Computed values

1. ZB GaAs, Ru interstitial defect, net spin moment: 1 μB for charge +1, 2 μB for charge 0: HISS (remark: such values missed their lab check) photon energy of vertical emission on electron capture at charge +1, if radiative 0.84 eV, Franck-Condon photoionization energy for electron release from charge 0 1.23 eV, vertical emission energy for recombination of a valence band hole with the defect in charge state 0 0.49 eV, vertical photoionization energy for hole emission from charge state +1 0.88 eV